| Formula | System | Theory | Remark | Transition-state energy relative to the gas-phase molecule and pristine glass [eV] |
|---|---|---|---|---|
| As₂Se₃ in the amorphous state | reaction As-Se + HCl → As-Cl + H-Se of one molecule with one As-Se bond, at a typical As–Se–As linkage of 93°, breaking bond 2.41 Å, target As bonded to 3 Se, leaving Se to 2 As | r2SCAN on r2SCAN+rVV10 geometries | barely checked against measurements; a learned potential made the glass; probably about 0.2 eV too low, to judge by coupled cluster on molecules; the highest of 2 saddles | 1.27 |